Crystal, Symmetry, System, Method, Remark, Result, lab value
Pt2NiCuAl2, "R3m, rhombohedral", "neutral vacant Cu site, 24-site supercell, all Δμ = 0 relative to the elemental phases", r²SCAN, -, formation energy 0.9 eV, -
CoNi2Cu, I4/mmm, "(100) surface, 3.5 Å film", mTASK, -, electron work function 4.3 eV, -
TaNiGe, "Pnma, orthorhombic", "(100) facet, 12.4 Å thick film", DFT-LDA, doubtful: it includes the strain energy of another functional's geometry, surface formation energy 3.3 J m⁻², -
wurtzite AlN, P63mc, "Se substituting for N, 1 in 24", PET-OMat-S (machine-learned potential), -, substitution energy E_sub 3.9 eV, -
MgCd2Zn4S7, Cm, "neutral Zn-on-Cd antisite (site 2 of 2), 28-atom cell, from the pure elements", r2SCAN+D3(BJ), -, formation energy -0.3 eV, -
Li2SnS3, "Cmc2_1, orthorhombic", -, GGA-PBEsol, -, conduction-band effective mass 0.46 m₀, -
As4Se3, R-3m, "P substituting for As (3-fold site), 1 in 28", HSE06+D3(BJ), "doubtful: the k-points may have missed a band edge, or a crossing of bands", computed energy gap between occupied and unoccupied states 0.191 eV, -
Ni3Sb2As2, "P2_1/c, monoclinic", "(010) facet, 12.7 Å thick film", GGA-PBEsol, -, electron work function 4.7 eV, -
Ga3AlP2Sb2, "R3m, rhombohedral", -, GGA-PBEsol, -, Debye temperature Θ_D from the average sound velocity 318.4 K, -
Pd2AuCu3, P4/mmm, "(110) surface, 6.4 Å film", HSE12s, -, computed energy band gap 0.0 eV, -
TiNbCo16, "C2/m, monoclinic", -, r²SCAN, doubtful, computed energy band gap 0.0 eV, -
A15 Fe, "Pm-3n, cubic", -, r²SCAN, -, cell parameter a 4.578 Å; density 7.733 g/cc; mean nearest-neighbour (NN) spacing 2.356 Å; shortest nearest-neighbor distance 2.289 Å, Fe (Im-3m): density 7.86 g/cm³ (pure)
Sc4InS2, "Cmcm, orthorhombic", "neutral vacant Sc site (10-fold site), 28-site supercell, all Δμ = 0 relative to the elemental phases", HSE, doubtful: it includes the strain energy of another functional's geometry, formation energy 2.2 eV, -
ScPt4Al3, "R-3m, rhombohedral", "(11-20) facet, 6.4 Å thick film", r²SCAN, -, "near-Fermi-level density of states (DOS, window half-width ≈ 0.2 eV) 0.429 states/eV per atom", -
La3FeAu, "C2/m, monoclinic", "(010) facet, 5.7 Å thick film", r²SCAN, -, "near-Fermi-level density of states (DOS, window half-width ≈ 0.2 eV) 0.729 states/eV per atom; degree of spin polarisation around E_F -11.66 %; highest spin magnetic moment among all atomic sites 0.837 Bohr magnetons", -
Ba3Au2In7, "R-3m, rhombohedral", -, SevenNet-0 (machine-learned potential), -, VRH shear modulus G 8.84 GPa; modulus of elasticity (Hill average) 24.48 GPa; elastic modulus C11 44.34 GPa; elastic modulus C12 28.92 GPa; elastic modulus C13 30.07 GPa; elastic modulus C33 53.50 GPa, -